{"compound": "BaZn2", "space_group": "P6/mmm", "method": "HSE06", "volume per atom [Å³/atom]": 29.5}
{"compound": "La3ZnIn2", "space_group": "P4/mmm", "method": "HSE06", "calculated bandgap energy [eV]": 0.00}